{"compound": "CoIr3", "space_group": "I4/mmm", "system": "(112) surface, ending in CoIr3 over CoIr3", "method": "r2SCAN", "specific surface energy [J/m^2]": 2.40}
{"compound": "(010) SrCaYRuO6 surface", "space_group": "No. 7", "system": "O termination above O and Ca", "method": "r2SCAN", "specific surface energy [J/m^2]": 1.31}
{"compound": "(010) C7H9Cl4Hg2NO surface", "space_group": "No. 2", "system": "Hg termination above Cl", "method": "r2SCAN+rVV10", "specific surface energy [J/m^2]": 0.34}
{"compound": "(11-20) 12R-Cs2NaCrF6 surface", "system": "2 F termination above Cs2NaCrF2", "method": "r2SCAN+U", "specific surface energy [J/m^2]": 0.39}